When the (010) surface of Mg2ZrIr3 in Cmmm (13.4 Å film) is calculated with LDA, the mean density of states in a window of roughly ±0.2 eV centred on EF is 0.540 states/eV per atom.
When a (010) slab of Ba5Ca in Amm2, #38 (d_slab = 8.5 Å) is calculated with BEEF-vdW (remark: doubtful: the cells may differ in a second way, such as a distortion that only some of them made, so their differences needn't come from the stated change), the mean density of states in a window of roughly ±0.2 eV centred on EF is 1.671 states/eV per atom.
We ran HSEsol on a (001) surface slab of Ir2Rh (t ≈ 11 Å, outermost Rh atoms replaced with Ag) and found that its mean density of states in a window of roughly ±0.2 eV centred on EF is 0.883 states/eV per atom.
We ran r²SCAN+SOC on a (101) slab of KRh2As2 in I4/mmm, #139 (d_slab = 11.4 Å) and found that its mean density of states in a window of roughly ±0.2 eV centred on EF is 0.438 states/eV per atom.